Pb3S4 (No. 55) by GGA-PBEsol => reflectance at 589 nm 33.64 %, refractive index at 589 nm 3.370, extinction coefficient at 589 nm 1.102, refractive index at 193 nm 1.169, extinction coefficient at 193 nm 2.018
In6P3AsSb2 (No. 156), uniaxial strain ∥ [0001]: +2% by PET-OMat-S (machine-learned potential) => energy relative to the unstrained cell 2.649 meV/atom, uniaxial stress, positive in tension 1.471 GPa